{"compound": "I adatom on Ru(0001) with 1.9 1,3-cyclohexadiene molecules per nm² preadsorbed", "system": "1.59 nm² cell, chd: 1,3-cyclohexadiene", "method": "optB88-vdW//rev-vdW-DF2", "remark": "the same calculation in rev-vdW-DF2 missed its lab check on clean surfaces; the clean surface's cell may differ in width", "change in adsorption energy from the clean surface (positive if weaker) [eV]": 0.03}
{"compound": "β-Si3N4(0001) slab terminated by 6.0 OH and 6.0 NH per square nanometer of surface", "system": "B atom (bonded to 3 F, and to O of the surface) of intact adsorbed BF3, coverage 0.67 × 10¹⁴ cm⁻²", "method": "HSE06 ΔSCF on r2SCAN+rVV10 geometries", "remark": "not checked against measurements; the surface is metastable, as it has a lower form; a bond of the surface opens", "core-level B 1s binding-energy shift (relative to B bonded to 3 F in gaseous BF3) [eV]": -3.95}
{"compound": "a-Ga-Zn-O (cation ratio Ga:Zn = 5:1)", "system": "Ga atom (bonded to 4 O; 2.57 Å from the defect) at interstitial H (charge -1; as a hydroxyl; nearest metals Ga at 2.3 Å, Ga at 2.6 Å, Ga at 2.7 Å, Zn at 3.0 Å and Ga at 3.2 Å)", "method": "r²SCAN", "remark": "such values missed their lab check; a learned potential made the glass; metals trap two of the electrons; includes a lasting rearrangement of the glass", "quadrupole coupling C_Q of ⁷¹Ga [MHz]": 24.0, "field-gradient asymmetry η": 0.29}
{"compound": "added argon atom in amorphous Ti37Al27C36", "system": "averaged over supercells, no ZPE correction", "method": "r²SCAN", "remark": "not checked against measurements; a site's energy may be too low, if the glass itself settled; a most stable site has a host atom moved to another place, and a lower one may have been missed; the glass itself settled at a site, which makes this unsure; a learned potential made the glass", "solution energy at the most stable site (per atom, from Ar gas) [eV]": 3.52}
{"compound": "H diffusion along the coincidence interface of Mo(110) with β-Si3N4(0001)", "system": "matched at 15:2 surface cells, rotated by 19.5°, Si3N4 strained by 3.6% and 1.5%", "method": "r²SCAN", "remark": "this method missed its lab check; an idealized interface", "energy of the substitutional H above the most stable state of H there [eV]": 1.12, "energy of the interstitial H above the most stable state of H there [eV]": 0.00}
{"compound": "zirconium monocarbide", "space_group": "Fm-3m", "system": "Na_i center", "method": "r²SCAN", "remark": "not checked against measurements", "solution energy (against bulk Na) [eV]": 7.63}
{"compound": "tantalum trialuminide", "space_group": "I4/mmm", "system": "decohesion between adjacent (101) planes, D0₂₂-type, symmetric Al termination, interplanar gap at the cut 0.87 Å", "method": "RPBE on rescaled r2SCAN geometries", "remark": "not checked against measurements; may be of another magnetic state", "relaxed work of separation (both faces together, in the 1×1 cell) [J/m²]": 3.94, "rigid work of separation (both faces together, unrelaxed) [J/m²]": 4.01, "peak traction (in rigid separation, estimated at r2SCAN's peak opening) [GPa]": 24.1}
{"compound": "monoclinic HfO2", "space_group": "P21/c", "system": "Ca on Hf's site next to N on O's site, charge +2, spin 1/2, on the O site with 3 Hf at a mean 2.08 Å, about C1 symmetry, nucleus: Hf with 6 O at 2.01 to 2.24 Å, 3.14 Å from the atom with the most spin", "method": "PBEsol on HSE06 geometries", "net spin on the atom (in its Voronoi cell) [electrons]": 0.012}